First-principles data

formula & system & theory & remark & Zn 2p3/2 core-level shift with respect to the substrate line [eV] & ΔBE_initial(Zn 2p3/2) vs. substrate peak [eV] & ΔBE_final(Zn 2p3/2) vs. substrate peak [eV] \\
\hline
fluorinated wurtzite ZnO(10$\bar{1}$0) slab, 11.9 F per nm² & surface Zn atom (bonded to 2 O and F, and to F of the adsorbate; 2.6 Å below the adsorbate-free surface's top heavy atom) beside reacted MoF6 (split into F5MoO (with O from the slab, on Zn) and F (on Zn)), adsorbate coverage of 0.75 per nm² & r2SCAN ΔSCF on r2SCAN+rVV10 geometries & its lab check passed, but had no case like this; the surface is metastable, as it has a lower form; other products may be lower & 0.63 & 0.15 & 0.48 \\